First-principles data

Crystal & Space group & Case & Functional & Remark & Result \\
\hline
aqueous [ZnCl3(OH)]²⁻ & - & tetrahedral, singlet & B3LYP-D4/C-PCM with 12 explicit outer waters & - & average bond distance r(Zn–Cl) 2.339 Å; average zinc–hydroxide bond distance 1.947 Å; number of H-bonds donated by the solute to the outer waters 1; number of H-bonds accepted by the solute from the outer waters 8 \\
amorphous InGaZnO4 (cooled at 3 K/ps) & - & 24 Zn atoms, defect-free, quenched sample 2 & r2SCAN & such values missed their lab check; a learned potential made the glass & mean abs(C_Q) of Zn-67 over all sites 20.6 MHz; mean abs(C_Q) of ⁶⁷Zn (20 sites, Zn–O CN = 4) 20.1 MHz; mean abs(C_Q) of ⁶⁷Zn (4 sites, Zn–O CN = 5) 23.3 MHz \\
amorphous GaZnO_x (Ga/Zn = 1/2) & - & O atom (bonded to 2 Ga and 2 Zn; to 1 Ga and 2 Zn without the defect; 2.73 Å from the defect) at an O vacancy holding two H (charge 0; as two H on metals; the missing O was bonded to 2 Ga and 1 Zn; nearest metals Ga at 1.8 Å, Zn at 2.0 Å, Zn at 2.5 Å, Zn at 2.6 Å and Zn at 3.5 Å) & LAK on r2SCAN geometries & such values missed their lab check; a learned potential made the glass; includes a lasting rearrangement of the glass & nuclear quadrupole coupling constant C_Q of ¹⁷O -2.35 MHz \\
amorphous SiO2 with 4.1 OH per 100 Å² of surface & - & reaction O-H* + SiMe2(tBu)(NMe2) → O-SiMe2(tBu)* + HNMe2 (SiMe2(tBu)(NMe2) = (tert-butyl)(dimethylamino)dimethylsilane), lateral cell area 1.45 nm², under 10 Pa of gas & transition-state theory on HSE06-D3(BJ)//r2SCAN+rVV10 & r2SCAN+rVV10 missed its lab check on sticking probabilities; a lower path may exist; one patch of a glass that a learned potential made; the slab has a lower form & log10(r_net / s⁻¹) per site at 150 °C, competing reactions neglected -1.2; log10(r_net / s⁻¹) per site at 250 °C, competing reactions neglected -1.6; log10(r_net / s⁻¹) per site at 350 °C, competing reactions neglected -1.9; log10(r_net / s⁻¹) per site at 450 °C, competing reactions neglected -2.0 \\
amorphous HfO2 with 6.7 OH per nm² & - & reaction O-H* + MoOF4 → O-MoOF3* + HF, 1.19 nm² cell, gas at 10 Pa & transition-state theory on HSE06-D3(BJ)//r2SCAN+rVV10 & r2SCAN+rVV10 missed its lab check on sticking probabilities; includes a rearrangement of the surface; one patch of a glass that a learned potential made; the adsorbed molecule has a nearly broken bond; the products lie above the transition state; the saddle covers only part of the step & log10(r_net / s⁻¹) per site at 150 °C, competing reactions neglected 1.9; log10(r_net / s⁻¹) per site at 250 °C, competing reactions neglected 4.1; log10(r_net / s⁻¹) per site at 350 °C, competing reactions neglected 4.2; log10(r_net / s⁻¹) per site at 450 °C, competing reactions neglected 4.2 \\
a-InGaZnO (In:Ga:Zn = 3:2:1) with one O atom replaced by N & - & at an O position whose bonds measured 1.85 and 1.88 Å to Ga and 2.20 Å to In before the defect was introduced & HSE06 & a learned potential made the glass; not checked against measurements, and a related check on crystals missed; one site in one model & O vacancy filling energy relative to ½N2 (q = 0 empty, q = -1 filled, E_F at the CBM, negative if exothermic) 0.15 eV; O vacancy filling energy relative to ½N2 (q = +2 empty, q = -1 filled, E_F at the CBM, negative if exothermic) 0.90 eV \\
diamond cubic Si & Fd-3m & interstitial Cr, charge +1, spin 5/2, about Td symmetry, nucleus: Si with 4 Si at 2.33 to 2.35 Å, 4.8 Å from the atom with the most spin, mean of 4 alike & HSE06 & - & ∫(ρ↑ − ρ↓) dV over the atom's Voronoi cell 0.009 electrons; s-orbital spin population in the atom's PAW sphere 0.002 electrons; integrated p spin density inside the atomic PAW sphere -0.001 electrons; d-orbital spin population in the atom's PAW sphere 0.002 electrons \\
SiGe (F-43m) with Al on 3.7% of the Si sites (8.7×10²⁰ cm⁻³) & - & ordered alloy, periodic array of neutral dopants, at the undoped r2SCAN lattice, no spin-orbit coupling & TASK on r2SCAN geometries & not checked against measurements & Fermi level position below the valence band maximum 0.351 eV; CBM position above E_F 1.388 eV \\
dissociation of adsorbed Mo(CO)2 into adsorbed Mo(CO) and CO on the Si-terminated (112) surface of tetragonal MoSi2 & - & - & RPBE//rev-vdW-DF2 & this method puts whole depositions too far uphill & reaction energy E_rxn, non-interacting separate adsorbates 1.25 eV \\
4H-SiC & P63mc & N on C's site next to a vacancy of C, 4H polytype, charge 0, spin 1/2, on the hexagonal site of C and the quasi-cubic site of C, about Cs symmetry, nucleus: Si with 2 C at 2.01 Å and 3 Si at 2.37 to 2.63 Å, 2.63 Å from the atom with the most spin & r2SCAN on HSE06 geometries & - & ∫(ρ↑ − ρ↓) dV over the atom's Voronoi cell 0.109 electrons \\
amorphous In-Ga-Zn oxide (In:Ga:Zn = 3:1:2) & - & O atom (neighbours Ga at 1.80 Å (which has 3 O), Zn at 1.98 Å (4 O), In at 2.12 Å (5 O); 2.98 Å from the defect) at an O vacancy (charge +1; the missing O was bonded to 1 In, 1 Ga and 2 Zn; nearest metals Ga at 2.0 Å, Zn at 2.1 Å, Zn at 2.3 Å, In at 2.6 Å and Ga at 3.3 Å) & HSE06 on r2SCAN geometries & a learned potential made the glass; this form is never the stable one in HSE06 & s-orbital spin population in the atom's PAW sphere 0.007 electrons; p component of the local spin magnetization in the PAW sphere 0.079 electrons \\
gas-phase reaction TaF4(OtBu) → TaF4(OH) + Me2C=CH2 & - & - & transition-state theory on CCSD(T)//PBE0-D3(BJ) & not checked against measurements & log10 k_uni (s⁻¹) in the high-pressure limit at 200 °C -3.3; log10 k_uni (s⁻¹) in the high-pressure limit at 300 °C -0.2; log10 k_uni (s⁻¹) in the high-pressure limit at 400 °C 2.0 \\
wurtzite AlN alloyed with Li and P at 12.5% and 12.5% of the cation sites, respectively & - & zero stress, one Al36Li6P6N48 special quasirandom structure (SQS) & r2SCAN+rVV10 & - & mean Z* of N normal to the c axis -2.51 e; average Born effective charge of N along the c axis -2.61 e \\
the reaction CH* + O* → OH* + C* on Cu(111) & - & - & RPBE//rev-vdW-DF2 & - & transition-state energy relative to the separately adsorbed reactants 1.73 eV \\
NbPSe & #71 & r2SCAN-relaxed structure, a < b < c & r2SCAN with spin–orbit coupling & - & areal ballistic conductance for transport normal to the (001) plane 0.215 ×10¹⁵ S/m²; areal ballistic conductance for transport normal to the (100) plane 0.323 ×10¹⁵ S/m²; areal ballistic conductance for transport normal to the (010) plane 0.332 ×10¹⁵ S/m²; areal ballistic conductance for transport normal to the (110) plane 0.350 ×10¹⁵ S/m²; areal ballistic conductance for transport normal to the (101) plane 0.317 ×10¹⁵ S/m²; areal ballistic conductance for transport normal to the (011) plane 0.326 ×10¹⁵ S/m² \\
the reaction SiCl2I* → SiCl2* + I* on Si-terminated C49-TiSi2(021) (axes a < c < b) & - & - & rev-vdW-DF2 & not checked against measurements; the surface itself rearranges; a bond is so stretched that an adsorbate may be little more than its pieces & reaction energy E_rxn, non-interacting separate adsorbates -0.72 eV \\
the reaction AlBrCl3* → AlCl3* + Br* on Al/Sc-terminated Al3Sc(111) & - & - & harmonic transition-state theory on optB88-vdW//rev-vdW-DF2 & the same calculation in rev-vdW-DF2 missed its lab check on barriers & log10(k_1/s⁻¹), forward step, T = 200 °C 9.8; log10(k_1/s⁻¹), forward step, T = 300 °C 10.2; log10(k_1/s⁻¹), forward step, T = 400 °C 10.5; 300 °C reverse rate constant per site at unit coverages, log10(k/s⁻¹) 4.4 \\
reaction Me-amd* + HI* → HMe-amd* + I* on Ru(0001) & - & HMe-amd: N,N'-dimethylacetamidine, Me-amd: N,N'-dimethylacetamidinate & rev-vdW-DF2 & this method missed its lab check & transition-state energy relative to the separately adsorbed reactants 0.17 eV \\
CH3NC(CH3)O(ads) → CH3C(O)NCH2(ads) + H(ads) on the Ni(111) surface & - & - & harmonic transition-state theory on optB88-vdW//rev-vdW-DF2 & the same calculation in rev-vdW-DF2 missed its lab check on barriers & log10(k_1/s⁻¹), forward step, T = 200 °C 5.2; log10(k_1/s⁻¹), forward step, T = 300 °C 6.4; log10(k_1/s⁻¹), forward step, T = 400 °C 7.3; 300 °C reverse rate constant per site at unit coverages, log10(k/s⁻¹) 6.8 \\
gas-phase dissociative ionization e⁻ + GaMe2(O2CH) → GaMe2 + O2CH⁺ (rearranged) + 2 e⁻ & - & - & B2GP-PLYP-D3(BJ)//ωB97X-D3(BJ) & not checked against measurements & E_th (thermochemical, 0 K) 12.61 eV \\
amorphous In-Ga-Zn-O (In:Ga:Zn = 10:1:1) & - & In atom (neighbours O at 2.11, 2.16, 2.17, 2.17 and 2.23 Å; H at 2.00 Å; nearest metal In at 3.19 Å; 2.0 Å from the defect) at an O vacancy holding two H (charge 0; as two H on metals; the missing O was bonded to 4 In; nearest metals In at 2.1 Å, In at 2.2 Å, In at 2.3 Å, In at 2.3 Å and In at 3.4 Å) & r2SCAN ΔSCF & not checked against measurements; a learned potential made the glass & In 3d chemical shift in binding energy, referenced to the average of all In sites in the defect-free film 0.05 eV \\
asymmetric (2 -1 2)/(3 -7 14) grain boundary with a misorientation of 39° in C11b WSi2 & - & - & PBEsol with spin–orbit coupling + Landauer transport & the same calculation in r2SCAN missed its lab check on pure metals' clean boundaries; a lower structure may exist; sensitive to the cell, as the crystal has few channels & area-normalized resistance 12.4 fΩ m²; electron reflection coefficient R (mean), (2 -1 2) side incidence 64.2 %; electron reflection coefficient R (mean), (3 -7 14) side incidence 67.1 %; conductance per area from the Landauer formula 0.05273 ×10¹⁵ S/m² \\
the gas-phase dissociative ionization e⁻ + SiH2(OiPr) → SiH(OiPr) + H⁺ + 2 e⁻ & - & - & B2GP-PLYP-D3(BJ)//ωB97X-D3(BJ) & not checked against measurements & E_th (thermochemical, 0 K) 15.87 eV \\
CH3N(CH3)CH2CHN(CH3)CH3 surface species on a NiSi2(111) slab with silicon termination & - & - & RPBE//rev-vdW-DF2 & the same calculation in rev-vdW-DF2 missed its lab check & formation energy relative to CH4(g), NH3(g) and H2(g) 7.64 eV \\
the reaction CpH* → (Cp)* + H* on Ni/Si-terminated NiSi(111) & - & - & RPBE//rev-vdW-DF2 & not checked against measurements & reaction energy E_rxn, non-interacting separate adsorbates -0.32 eV \\
Ga vacancy decorated with 3 H near the a-Al2O3/a-InGaZnO4 heterointerface & - & 0.4 Å into the a-InGaZnO4 from interface 1 & HSE06 & one site in one model; a metastable level; this method missed its lab check & +2/+1 trap level above the valence band edge of amorphous InGaZnO4 1.49 eV; +1/0 trap level above the valence band edge of amorphous InGaZnO4 0.54 eV \\
gas-phase fragmentation of the ReOBr⁻ anion to ReO⁻ and atomic bromine & - & - & ωB97M-V//ωB97X-D3(BJ) & not checked against measurements & dissociation energy at 0 K 4.55 eV \\
the gas-phase dissociative electron attachment e⁻ + GaBr3(PMe3) → GaBr2(PMe3)⁻ + Br & - & - & r2SCAN-D4//ωB97X-D3(BJ) & not checked against measurements & E_th (thermochemical, 0 K) 1.67 eV \\
short-circuited W(110)/Hf0.5Zr0.5O2(001)/W(110) capacitor with a polar Pca2_1 film & - & 8 cation planes thick, ordered alloy, bcc W strained to fit the film, abrupt single-domain model, polarization counted from cubic fluorite, with 1 O removed for each outermost cation at its top interface, polarized toward the top interface & RPBE on r2SCAN+rVV10 geometries & not checked against measurements & out-of-plane electric field E_z inside the film (negative if antiparallel to P) -4.6 MV/cm \\
monoclinic gallia & - & Si atom occupying a Ga lattice site, 4i site, CN = 4 (O), mean d = 1.85 Å & r2SCAN & - & net atomic charge of Si from Bader analysis, defect charge state +1 3.31 e \\
a stack of monoclinic HfO2(010) between TiN(001) electrodes & - & - & LAK & one small model of the interface & excess Bader electrons on the electrode per unit interface area -1.00 per nm² \\
(0001) face of beta-Si3N4 bearing 6.0 NH2 and 6.0 NH species per square nanometre & - & N atom (in H6HfN3; bonded to 2 H and Hf; accepting an H bond from N; one of 3 alike) of the adsorbed product of the step N-Hf(NH2)2(NEtMe)* + NH3 → N-Hf(NH2)3* + HNEtMe (earlier: Hf(NEtMe)4 binds at N-H and loses NEtMe as HNEtMe, then NH3 replaces the grafted group's NEtMe with NH2, releasing HNEtMe (twice)), areal coverage of 0.67 per square nanometer & r2SCAN on r2SCAN+rVV10 geometries & the product may have lower forms & ground-state partial charge on N from Bader analysis -1.43 e; final-state Bader charge of N, including the core-hole charge -1.27 e; screening electrons gained by the adsorbate with the core hole (Bader count, which overstates charge transfer) 0.19; difference between the highest and lowest initial-state N 1s shifts of like atoms 0.15 eV \\